First-principles data

Calculations on In2Al2AsN3 in P3m1 with DFT-r2SCAN yield a volume of 15.8 Å³ per atom. Calculations on CsRbK₂OI₂ in No. 107 with rSCAN yield an energy of formation of -1.56 eV per atom.